First-principles data

formula & space group & system & functional & remark & defect formation energy [eV] \\
\hline
Cs$_2$AgPbCl$_6$ & I4/m & neutral antisite silver on the lead sublattice (AgPb), vs. pure elements, 40 atoms/cell & LDA & doubtful: it includes the strain energy of another functional's geometry & 2.78 \\